Simulation summary

RPBE//rev-vdW-DF2 predicts that the reaction Al(CH3CH(CH2)CH3)(iPr-amd)* → Al(iPr-amd)* + CH3CH(CH2)CH3* on Al-terminated NiAl(100) (iPr-amd: N,N'-diisopropylacetamidinate) (remark: this method puts whole depositions too far uphill) has an energy of reaction with all species adsorbed separately of 0.02 eV.

r²SCAN+rVV10//rev-vdW-DF2 predicts that the reaction Hf(N(CH3)2)2(NH2)(Cp)* → Hf(N(CH3)2)2(Cp)* + NH2* on Hf/N-terminated HfN(100) (remark: this method puts whole depositions too far uphill) has an energy of reaction with all species adsorbed separately of 0.32 eV.

r²SCAN on r²SCAN+rVV10 geometries predicts that the reaction Si-N + CH3OH → Si-OCH3 + H-N of one molecule with one Si-N bond in non-crystalline Si2N2O (single representative site, d(Si–N) = 1.75 Å, attacked Si coordination: 1 O + 3 N, leaving N coordination: 3 Si, ∠Si–N–Si = 87° and 134° to the breaking bond) (remark: the same calculation in r2SCAN+rVV10 missed its lab check on reaction energies; a learned potential made the glass; other bonds change too; the attacked bond doesn't fully break) has an energy of the product minus that of the free molecule plus the empty glass of 2.29 eV.

r²SCAN on r²SCAN+rVV10 geometries gives the reaction B-N + HBr → B-Br + H-N of one molecule with one B-N bond in amorphous BN with sp² bonding (average of 3 typical bonds) (remark: the same calculation in r2SCAN+rVV10 missed its lab check on reaction energies; the glass is a bond-switching model; many such bonds gave no path; at some sites the attacked bond doesn't fully break) an energy of the product minus that of the free molecule plus the empty glass of 1.82 eV.

rev-vdW-DF2 predicts that CH2CHCHCH2* dissociation to CH2CHCCH2* + H* on O/Rh(211) with 5.6 O atoms/nm² (A = 1.07 nm²) (remark: not checked against measurements; the layer rearranges into a higher form than its reference, and a lower one may exist; the search may have missed a lower arrangement of the layer) has an energy of reaction with all species adsorbed separately of 0.53 eV.

HSE06-D3(BJ)//r²SCAN+rVV10 gives the etch step *HfF4 + HCl(g) → *HfF4-Cl + H (on 1 O), where Cl is shared with Hf (HCl splitting its H-Cl bond) on non-crystalline HfO2 with 6.7 F atoms per square nanometre (initial bond lengths at one Hf site: Hf–O 1.96, 2.03, 2.03 Å, Hf–F 2.16, 2.18, 2.25, 2.43 Å, cell area 1.19 nm²) (remark: not checked against measurements; one patch of a glass that a learned potential made; one site of one small amorphous model; other bonds change too; the product isn't quite the equation's; the surface is metastable, as it has a lower form) an E(product) − E(separated reactants) of -1.31 eV.

r²SCAN+rVV10 predicts that the reaction Si-C + HBr → Si-Br + H-C of one molecule with one Si-C bond in organosilicate glass (SiCOH) with CH2 as a quarter of its bridges (modelled as Si32C16O48H32) (at one 1.85 Å bond picked as typical, with the attacked Si bonded to 2 O and 2 C, and the leaving C to 2 H and 2 Si at angles of 109°, 109° and 110° to the bond) (remark: this method missed its lab check on reaction energies; the glass is a bond-switching model) has an energy of the product minus that of the free molecule plus the empty glass of 0.37 eV.

RPBE//rev-vdW-DF2 gives surface reaction Zr(C2H4)F3* → ZrF3* + C2H4* over Al-terminated D0_23-ZrAl3(110) (remark: this method puts whole depositions too far uphill) an energy of reaction with all species adsorbed separately of 0.29 eV.

rev-vdW-DF2//r²SCAN+rVV10 gives the reaction O-H* + O-BCl2* → (O)2BCl* + HCl (later ligand exchange; following O-H* + BCl3 → O-BCl2* + HCl; the grafted B is bonded to one O of the surface) on hydroxyl-covered α-Al2O3(0001) surface bearing 15.3 bridging OH groups nm⁻² (surface supercell of 1.37 nm²) (remark: not checked against measurements) a ΔE_rxn (separated products, best site found) of -0.21 eV.

optB88-vdW//rev-vdW-DF2 gives the reaction H2O* + I* → HI* + OH* on Al-terminated Ni2Al3(10-11) (remark: not checked against measurements) an energy of reaction with all species adsorbed separately of 0.63 eV.

optB88-vdW//rev-vdW-DF2 gives CH2C(CH2)NH2(ads) → CH2C(CH2)NH(ads) + H(ads) on Al/Cu-terminated η2-CuAl(001) in the b < c < a axis setting (remark: not checked against measurements) an energy of reaction with all species adsorbed separately of -0.50 eV.

r²SCAN+rVV10//rev-vdW-DF2 gives the CF3C(O)CO* fragmentation step giving CF3CO* + CO* on an Ir(100) slab (remark: not checked against measurements) an energy of reaction with all species adsorbed separately of -1.72 eV.